DFT results

rev-vdW-DF2 gives Sr2FeCuO6 (strontium iron copper oxide) (R-3, #148) (on the lattice of Sr2FeAuO6) a DOS within ~0.2 eV of EF of 0.613 states/eV per atom, a near-EF spin polarization of -40.98 % and a highest spin moment of any atom of 2.409 μ_B. HSE06 hybrid DFT predicts that TiRu2 (P-6m2) has a DOS within ~0.2 eV of EF of 0.714 states/eV per atom. WC gives rutile TaO2 a DOS within ~0.2 eV of EF of 0.406 states/eV per atom. DFT-LDA predicts that intermetallic TaMo (Amm2, #38) has a DOS within ~0.2 eV of EF of 0.753 states/eV per atom. DFT (PBEsol) gives intermetallic TiNbWAl (P4mm, #99) (at 7.5 GPa) a DOS within ~0.2 eV of EF of 0.534 states/eV per atom and a mean Fermi speed of 2.951 10⁵ m/s. HSE06 hybrid DFT predicts that intermetallic Nb2MoZn (P4/mmm, #123) has a DOS within ~0.2 eV of EF of 0.329 states/eV per atom. HSE06 hybrid DFT gives Sn3InO (tin indium oxide) (Pm-3m, #221) a DOS within ~0.2 eV of EF of 0.377 states/eV per atom. WC predicts that intermetallic Ti2TaZn (P4/mmm, #123) has a DOS within ~0.2 eV of EF of 1.311 states/eV per atom and a mean Fermi speed of 2.906 10⁵ m/s. DFT-LDA gives TiNbAl2 (Fm-3m) (remark: doubtful) a DOS within ~0.2 eV of EF of 0.996 states/eV per atom. PBEsol+SOC predicts that intermetallic IrCu7 (Fm-3m, #225) has a DOS within ~0.2 eV of EF of 0.456 states/eV per atom. DFT-LDA predicts that L21 InCu2Sc has a DOS within ~0.2 eV of EF of 0.356 states/eV per atom and a mean Fermi speed of 5.979 10⁵ m/s. GAM gives intermetallic LaAu4ZnIn (I-4m2, #119) a DOS within ~0.2 eV of EF of 0.473 states/eV per atom.